First-principles data

Compound  Space group  Functional  Electron effective mass [m₀]
LiZnBO3  C2/c  DFT-r2SCAN  0.52
orthorhombic PbB₄O₇  Pmn2₁  DFT-r2SCAN  0.67
orthorhombic Zn₃WN₄  Pmn2₁  DFT-r2SCAN  1.20
trigonal ZnGe₂Se₃  P3m1  HSE06 with spin-orbit coupling where it matters  0.29
monoclinic Tl₂MgHfSe₄  C2/c  r²SCAN+rVV10  0.82
trigonal Tl₂Pb₂Ge₂O₇  P3̄m1  DFT-r2SCAN  0.49
Ag4SeS  P21/m  DFT-r2SCAN  0.41
monoclinic CuZnSn₃P₅  P2₁  r²SCAN+rVV10  0.31